Within r2SCAN ΔSCF on r2SCAN+rVV10 geometries, a surface Co atom (bonded to 9 Co, and to 2 F of the adsorbate; 0.2 Å above the adsorbate-free surface's top heavy atom; one of 2 alike) beside the adsorbed product of the step MoF6 → MoF5* + F* on uncovered (0001) face of cobalt (coverage 1.19 per nm²) (remark: its lab check passed, but had no case like this; the product may have lower forms; about the mean of a spin-split line) is found to have a ΔE_B(Co 2p3/2) relative to the substrate line of -0.09 eV, an initial-state contribution to the Co 2p3/2 core-level shift relative to the substrate peak of -0.18 eV and a Co 2p3/2 final-state shift vs. the substrate line of 0.09 eV.

A surface Co atom (bonded to 7 Si, and to Cl of the adsorbate; 0.5 Å below the adsorbate-free surface's top heavy atom) beside reacted BCl3 (split into BCl2 (on Co and Si) and Cl (on Co and Si)) on pristine CoSi2(111) terminated by a complete Si–Co–Si triple layer (coverage 0.91 per nm²) was studied in r2SCAN ΔSCF on r2SCAN+rVV10 geometries (remark: its lab check passed, but had no case like this; other products may be lower), where its ΔE_B(Co 2p3/2) relative to the substrate line equals -0.31 eV, its initial-state contribution to the Co 2p3/2 core-level shift relative to the substrate peak equals -0.14 eV and its Co 2p3/2 final-state shift vs. the substrate line equals -0.17 eV.